Simulation summary

Q: What does r²SCAN give for an atomically thin sheet of ordered In$_{0.5}$Ga$_{0.5}$S (remark: doubtful)?
A: The IP is 6.77 eV.

Task: estimate the GGA-PBEsol result for trigonal ordered Al$_{0.25}$Ga$_{0.75}$N [P3m1] (under uniaxial strain of -1.5% in the [11$\bar{2}$0] direction).
Answer: m$_h$* (harmonic average over directions) 0.519 m_0, strain energy per atom 2.360 meV/atom and uniaxial stress (tension positive) -4.550 GPa

Q: What does LDA give for Mo2CoNiSi2 [R-3m]?
A: The net spin moment is 0.19 μ_B/atom.

Task: estimate the AM05 result for tetragonal ordered Li$_{0.5}$K$_{0.5}$Br [P4/mmm] (remark: doubtful: it includes the strain energy of another functional's geometry).
Answer: formation energy per atom -1.63 eV per atom